DFT results

an As dangling bond (backed by two Ga and one As) with added F near the interface of Al2O3 on As-terminated GaAs(001) (1.2 Å into the GaAs from interface 2, the lower As-terminated (001) face of GaAs against Al2O3) was studied in TASK (remark: one site in one model; one charge is only metastable; a lower structure may be missing; the passivant doesn't stay bonded at the defect; the defect moves or rebonds away from this site; its depth differs with its charge; the same calculation in HSE06 missed its lab check), where its ε(-1/-2) − E$_{VBM}$, GaAs equals -0.34 eV.